DFT results

compound; system; theory; remark; result
amorphous Al2O3 with 7.2 OH per nm²; "surface Al atom (bonded to 5 O, and to F of the adsorbate; 1.9 Å below the adsorbate-free surface's top heavy atom) beside intact adsorbed XeF2, coverage 0.90 per nm²"; PBEsol ΔSCF on r2SCAN+rVV10 geometries; "its lab check passed, but had no case like this; one small patch, and a learned potential made the glass; the surface is metastable, as it has a lower form; its calibration, in a metal, may not carry over; at best metastable, as a reacted form is lower"; core-level Al 2p3/2 binding energy (from the vacuum level of the adsorbate-free surface, calibrated to one measured line) 79.77 eV
bare RuAl(110); "surface Al atom (bonded to 6 Ru and 3 Al, and to C and W of the adsorbate; 0.1 Å below the adsorbate-free surface's top heavy atom) beside intact adsorbed W(CO)6, coverage 1.00 per nm²"; PBEsol ΔSCF on r2SCAN+rVV10 geometries; "its lab check passed, but had no case like this; its calibration, in a metal, may not carry over; at best metastable, as a reacted form is lower"; core-level Al 2p3/2 binding energy (from the Fermi level, calibrated to one measured line) 72.24 eV
clean AlN(10-10); "surface Al atom (bonded to 3 N, and to Cl of the adsorbate; level with the adsorbate-free surface's top heavy atom; Al-N 1.85 to 1.91 Å, Al-adsorbate Cl 2.34 Å; one of 2 alike) beside reacted AlCl3 (split into AlCl2 (on Al and N) and Cl (on Al)), surface coverage 1.08 nm⁻²"; HSE06 ΔSCF on r2SCAN+rVV10 geometries; "its lab check passed, but had no case like this; its calibration, in a metal, may not carry over; other products may be lower"; core-level Al 2p3/2 binding energy (from the vacuum level of the adsorbate-free surface, calibrated to one measured line) 78.68 eV
low-cristobalite SiO2 (101) facet terminated by single silanols at 4.9/nm²; "Al atom (in AlClHO; bonded to O and Cl, and to 2 O of the surface) of the adsorbed product of the step O-AlCl2* + H2O → O-AlCl(OH)* + HCl (earlier: AlCl3 monomer binds at O-H and loses Cl as HCl), surface coverage 0.61 nm⁻²"; PBEsol ΔSCF on r2SCAN+rVV10 geometries; "its lab check passed, but had no case like this; its calibration, in a metal, may not carry over; the product may have lower forms"; core-level Al 2p3/2 binding energy (from the vacuum level of the adsorbate-free surface, calibrated to one measured line) 80.51 eV